Calculated properties

formula, space group, method, result
Cs2Li2HfTe4, C2/m, r2SCAN, density 5.31 g/cm^3; energy relative to the most stable decomposition products 31 meV/atom; atomization energy per atom 3.43 eV atom⁻¹
Pr2MgAu4Hg2, R-3m, PBEsol, density 12.48 g/cm^3; total DOS at the Fermi energy 0.56 per eV per atom